{"formula": "isolated Co⁰–Ba⁰ atom pair", "case": "lowest electronic state found, classical scattering by the repulsive part of the potential, Ba striking Co at rest, by laboratory energy", "xc": "scalar-relativistic r2SCAN", "remark": "not checked against measurements", "nuclear contribution to the stopping cross section at 333 eV [eV Å²]": 574, "nuclear contribution to the stopping cross section at 999 eV [eV Å²]": 1130, "nuclear contribution to the stopping cross section at 3330 eV [eV Å²]": 2150, "nuclear contribution to the stopping cross section at 9991 eV [eV Å²]": 3430}